Calculated properties

Sr$_3$Ga$_3$Al$_8$ (Immm) was studied in DFT (r2SCAN), where its colour CIELAB (L*) equals 84, its colour CIELAB (a*) equals -1, its colour CIELAB (b*) equals -2 and its colour CIELAB (C*) equals 2. Within DFT (r2SCAN), MoCrGaC (P$\bar{6}$m2) is found to have a colour CIELAB (L*) of 74, a colour CIELAB (a*) of 3, a colour CIELAB (b*) of 0.00 and a colour CIELAB (C*) of 3.